First-principles data

- (101) surface of α-cristobalite SiO₂ with a single-silanol density of 4.9 nm⁻², surface O atom (bonded to H and Si, and to Mo of the adsorbate; donating an H bond to O; 0.3 Å below the adsorbate-free surface's top heavy atom) beside the adsorbed product of the step Mo(CO)6 → Mo(CO)5* + CO, coverage 0.61 per nm²: r2SCAN on r2SCAN+rVV10 geometries (remark: the product may have lower forms) Bader charge of O (ground state) -1.50 e, Bader charge of O (with the core hole, counting its charge) -0.92 e